First-principles data

Task: estimate the rev-vdW-DF2 result for Ge$_{4}$SSe$_{2}$Te (space group Pm, no. 6) (-3% uniaxial strain along [010]).
Answer: longest distance from Se to its first shell of neighbours 2.616 Å and mean transverse strain 1.370 %

Q: What does GGA-PBEsol give for RbLuF$_{4}$ (space group R$\bar{3}$m, no. 166)?
A: The shear modulus (Hill average) is 29.60 GPa, the Young's modulus (Hill average) is 76.31 GPa, the elastic constant C11 is 103.6 GPa, the elastic constant C12 is 52.49 GPa, the elastic constant C13 is 34.39 GPa and the elastic constant C33 is 96.33 GPa.

Task: estimate the PET-OMat-S (machine-learned potential) result for Ta$_{2}$Nb$_{2}$VC$_{5}$ (space group Imm2, no. 44).
Answer: volume 11 Å³ per atom

Q: What does r²SCAN give for ordered MoSi$_{0.5}$Ge$_{1.5}$ (space group Pm, no. 6) (+3% biaxial strain in the (001) plane, other dimensions held)?
A: The mean distance to the nearest neighbour is 2.618 Å, the shortest distance from Si to its first shell of neighbours is 2.551 Å and the longest distance from Si to its first shell of neighbours is 3.100 Å.

Q: What does PBE+D3 give for InLiSe (space group C2/m, no. 12)?
A: The density of states within about 0.4 eV of the Fermi level is 0.153 states/eV per atom.

Q: What does PET-OMAD-S+D3(BJ) (machine-learned potential) give for KLiZrS3 (space group Cmcm)?
A: The formation energy is -1.7 eV per atom.

Task: estimate the r²SCAN result for HfZr$_{5}$N$_{6}$ (space group C2/m, no. 12) (+2% biaxial strain in the (100) plane, other dimensions held).
Answer: density of states within about 0.4 eV of the Fermi level 0.309 states/eV per atom

Task: estimate the PBE+D2 result for Sr2H2ClBr (space group P4mm) (at 16 GPa).
Answer: calculated smallest direct gap 2.802 eV

Task: estimate the EAM (force field) result for Co2PdPtCu4 (space group P4mm) (-0.75% biaxial strain in the (001) plane).
Answer: volume 12 Å³ per atom

Q: What does bond-order (force field) give for ordered Cd$_{0.5}$Zn$_{0.5}$Te (space group P$\bar{4}$m2, no. 115) (-3% biaxial strain in the (001) plane)?
A: The volume is 30 Å³ per atom.

Task: estimate the LDA result for CdSn$_{2}$ZnO$_{4}$ (space group P4mm, no. 99) (at 6 GPa).
Answer: mean electron effective mass 0.79 electron masses

Q: What does revPBE give for Sr$_{3}$Hf$_{2}$TiO$_{9}$ (space group P$\bar{3}$m1, no. 164)?
A: The volume is 14 Å³ per atom.